| crystal | space group | case | functional | remark | net magnetic moment [μB/atom] |
|---|---|---|---|---|---|
| Pb2TaRuO6 | R-3 | - | r²SCAN | - | 0.1 |
| PdCrO4 | #65 | - | r²SCAN | - | 0.3 |
| CoNi5PdSb | #24 | - | SOGGA11 | - | 0.5 |
| Tb2Ni2Sn | P4/mbm | (100) surface, 3.6 Å film | v2-sregTM | - | 2.4 |
| MoMnAs | #216 | (110) slab, 5.9 Å thin film | r²SCAN | doubtful | 0.5 |
| Co2Ag2CuRu | #12 | - | HSE06 | - | 1.0 |
| TaV2SnS8 | #10 | - | HSE06+D3(BJ) | - | 0.3 |
| Ti3CrRu4 | P4/mmm | - | r²SCAN | - | 0.3 |
| Ni3Cu | #123 | - | r²SCAN | - | 0.5 |
| YFeSi | P4/nmm | (100) surface, 10.0 Å film | AM05 | - | 0.2 |
| Ca2RuRhO6 | #12 | (110) slab, 5.9 Å thin film | HSE06 | - | 0.3 |
| Co5Pd | #123 | (110) slab, 7.2 Å thin film | PBEsol | - | 1.5 |
| Fe2InGa3Se8 | #5 | - | PBEsol | - | 0.6 |
| IrCo | P-6m2 | - | r2SCAN+rVV10 | - | 1.3 |
| CrCo5 | #38 | (010) slab, 7.4 Å thin film | r²SCAN | doubtful | 1.3 |
| Li2MnBr2Cl2 | #25 | - | r²SCAN | - | 0.7 |
| Fe3CoNi6 | #11 | (010) slab, 6.0 Å thin film | HSE06 | - | 1.6 |
| Fe4PdNi5 | #47 | - | LDA | - | 1.4 |
| Sc4ZrTi6Mn5P8 | #35 | - | r2SCAN+rVV10 | doubtful | 0.4 |
| Fe2PdNi6 | #12 | (001) slab, 14.3 Å thin film | PBEsol | - | 1.1 |
| Mn6Co5Ni | #71 | (001) slab, 18.0 Å thin film | r²SCAN | - | 2.3 |
| VTe5 | Cmcm | sheet, 1 layer | r2SCAN+D3(BJ) | - | 0.2 |
| Sc6IrCo5 | #65 | (010) slab, 19.7 Å thin film | r2SCAN+rVV10 | - | 0.2 |
| Cs2NiCl5 | #107 | (100) slab, 7.2 Å thin film | HISS | - | 0.1 |